First-principles data

formula  symmetry  case  functional  remark  D(E) averaged from about 0.2 eV below to about 0.2 eV above EF [states/eV per atom]
Cu1 Hf1 Pd1  P4/mmm, tetragonal  (1 1 0) surface plane, thickness t = 4.7 Å  OFR2  -  0.689
Ga1 Mg4 Sn1  -  (101) film, film thickness ~11 Å, {111}-oriented with respect to the parent cubic axes, Li in place of the outermost Mg  PBEsol  doubtful  0.515